reaction EtCpH* → (EtCp)* + H* on Si-terminated NiSi2(111) precovered with 13.0 Si per nm², 1.15 nm² cell, EtCpH: 1-ethylcyclopentadiene by optB88-vdW//rev-vdW-DF2 (remark: not checked against measurements; the surface itself rearranges; the layer rearranges into a higher form than its reference, and a lower one may exist) -> ΔE_r (each adsorbed species calculated separately) 0.38 eV
W(110)-(2×1)-O (θ = 1/2, 3-fold hollow sites), C atom (in C2H6In; bonded to 3 H and In; one of 2 alike) of the adsorbed product of the step InMe3 → InMe2* + Me*, adsorbed at an areal density of 0.88/nm² by r²SCAN on r²SCAN+rVV10 geometries (remark: the product may have lower forms) -> ground-state q_Bader(C) -0.41 e, Bader charge of C with the core hole (hole charge included) -1.21 e, gain in QTAIM electron population of the adsorbate due to the core hole (exaggerates the charge transfer) 0.57, spread of initial-state C 1s binding-energy shifts over like sites (maximum minus minimum) 0.08 eV
AlI3 adsorbed on Al/Ni-terminated NiAl(110) precovered with 7.5 Cl per nm², 0.94 nm² cell by r²SCAN+rVV10//rev-vdW-DF2 (remark: the same calculation in rev-vdW-DF2 missed its lab check on clean surfaces; it may split as it lands; it binds differently on the clean surface) -> adsorption energy relative to that on the clean surface (positive = destabilized) 0.86 eV
isolated slab with 6 metal-atom layers built from bulk ferroelectric Pca21 Hf0.5Zr0.5O2 in the (001) orientation, polar axis along c, alternating Hf/Zr layers, uptake of 1 H2O per 26 Å² on each face, face polarity labels taken from the as-cut slab by LDA on r²SCAN+rVV10 geometries (remark: not checked against measurements; the film left that phase as it relaxed, and what it became depends on the search) -> slab energy in excess of the bulk crystal and free H2O at 0 K, divided by the total area of both surfaces 0.395 J m⁻², energy with respect to the bulk monoclinic (P21/c) phase and isolated H2O at 0 K 152.6 meV per cation
isolated Fe adatom on Ru(0001) at an A step (square microfacet) by transition-state theory on RPBE with PBEsol's prefactor (remark: the same calculation in r2SCAN+rVV10 missed its lab check on barriers) -> jump rate per path over the step edge to the lower terrace at 25 °C 3200 s⁻¹, jump rate per path over the step edge to the lower terrace at 100 °C 200000 s⁻¹, jump rate per path over the step edge to the lower terrace at 250 °C 2.3e+07 s⁻¹, jump rate per path over the step edge to the lower terrace at 400 °C 3.2e+08 s⁻¹
HfN in Fm-3m, cubic, Be_Hf defect by r2SCAN meta-GGA -> Be Bader charge 1.72 e, local magnetic moment on Be 0 Bohr magnetons, V_rel -3.5 Å³, nearest Be–N separation 1.76 Å
bimolecular gas-phase exchange VCl4 + Si2H6 → VHCl3 + SiH3SiH2Cl by ωB97M-V//ωB97X-D3(BJ) -> κ_Eck at 100 °C for the highest-lying TS 1, κ_Eck at 200 °C for the highest-lying TS 1, κ_Eck at 300 °C for the highest-lying TS 1, κ_Eck at 400 °C for the highest-lying TS 1
Si on Ga's site with added H near the interface of pseudomorphic Al0.25Ga0.75N on GaN(0001), 4.2 Å into the Al0.25Ga0.75N from interface 1, the Ga face, (0001), of GaN against Al0.25Ga0.75N by HISS (remark: one site in one model; shallow levels aren't counted; the passivant doesn't stay bonded at the defect; its depth differs with its charge) -> q(E_F = E_VBM), GaN 2 e, most stable defect charge when the Fermi energy is at the bottom of the GaN conduction band 0.00 e
m-HfO2, (F_O–Nb_Hf) defect complex, charge +1, spin 1/2, on the O site with 3 Hf at a mean 2.08 Å, about C1 symmetry, nucleus: F with 2 Hf at 2.13 to 2.25 Å and 1 Nb at 2.22 Å, part of the defect, 2.22 Å from the atom with the most spin by DD-PBE0 on HSE06 geometries -> ¹⁹F isotropic hfc constant 6.22 MHz, anisotropic ¹⁹F hyperfine constant b (A∥ = a + 2b) 22.9 MHz, net spin within the atom's Voronoi cell 0.034 electrons
Al2O3 on InGaZnO4 (both amorphous), O vacancy with added H (charge +3; 3.4 Å into the amorphous Al2O3 from the interface; nearest its centre are H at 0.0 Å, O at 1.0 Å and O at 1.5 Å) in a stack by PBEsol on HSE06 geometries (remark: atoms' shifts narrowly missed their lab check; one small model of the interface; includes a wider rearrangement of the stack; atoms move off their sites; the passivant doesn't stay bonded at the defect) -> defect-induced initial-state O 1s CLS of a single atom at 3.2 Å from the centre of the defect 0.53 eV, defect-induced initial-state Al 2p CLS of a single atom at 3.2 Å from the centre of the defect 0.82 eV, defect-induced initial-state O 1s CLS of a single atom at 3.3 Å from the centre of the defect -0.18 eV, defect-induced initial-state O 1s CLS of a single atom at 3.4 Å from the centre of the defect 0.86 eV
initially bare tetragonal SrTiO3(001), SrO-ended, after replacing 14.9 O per nm² by S, reaction O(surface) + H2S(g) → S(surface) + H2O(g), 1.21 nm² cell by (RPA+rSE)@PBEsol//r²SCAN+rVV10 (remark: not checked against measurements; a rebuilt layer, which a real surface needn't reach; rSE may overbind here; the slab may be too thin) -> mean ΔE_rxn from zero up to this coverage 0.53 eV
isolated slab with 6 metal-atom layers built from bulk ferroelectric Pca21 ZrO2 in the (010) orientation, polar along c, bare 2×1 cell, Ti-doped (1 Ti for Zr per 54 Å² cell), dopants at the outermost cation layer by r²SCAN on r²SCAN+rVV10 geometries (remark: not checked against measurements) -> solution energy relative to rutile TiO2 and monoclinic ZrO2 -0.512 eV per Ti, vacuum-level step change ΔΔE_vac (doped minus undoped, dopant side minus opposite side) -0.13 eV